Calculated properties

gaseous Zn(OH)(hfac), name: (hexafluoroacetylacetonato)(hydroxo)zinc by binary-encounter-Bethe (BEB) theory on G0W0 levels//ωB97X-D3(BJ) (remark: not checked against measurements) -> electron energy at the peak of the ionization cross section 112 eV
Ni at the Σ27 (115)[1-10] symmetric tilt grain boundary in fcc Cu, 1.0 solute atoms per nm² by r²SCAN (remark: this method missed its lab check; may depend on the cell's size; the solute's site lies off the boundary plane) -> segregation energy from its most stable site in bulk Cu (negative if bound) (most stable site) -0.03 eV
dissociation step *COOH → *CO + *OH on the (0001) facet of Ti$_{5}$Si$_{3}$ terminated by both Si and Ti by optB88-vdW//rev-vdW-DF2 (remark: the same calculation in rev-vdW-DF2 missed its lab check; the program warned about an electronic state) -> activation barrier from the adsorbed reactant 0.10 eV
adsorbate-free Ta (110) facet, adsorbed product of the step SiH3* → SiH2* + H* (earlier: SiH4 dissociates at its bond to H), coverage = 0.81/nm2 by r2SCAN on r2SCAN+rVV10 geometries (remark: the product may have lower forms) -> work function with the adsorbate 4.81 eV